crystal, space group, case, method, remark, result
hexagonal vanadium disilicide (VSi₂), P6₂22, "(112̄1) surface, outer planes as cut: VSi2/Si/VSi/VSi2 at depths of 0.0/0.3/0.4/1.8 Å", optB88-vdW//rev-vdW-DF2, not checked against measurements, surface energy 2.5 J/m2
H-free amorphous silicon oxycarbide with 9 at.% C (Si₄₂C₁₀O₆₄ model), -, "one Kr atom, at one cell's lowest site, centred 3.49 Å from the nearest atom of the undisturbed glass, closest contact Kr to O 3.49 Å, at rest", r2SCAN+rVV10, the glass is a bond-switching model, harmonic wavenumber of the guest with the glass held still (highest mode) 50 cm-1; harmonic wavenumber of the guest with the glass held still (2nd highest mode) 30 cm-1; harmonic wavenumber of the guest with the glass held still (3rd highest mode) 20 cm-1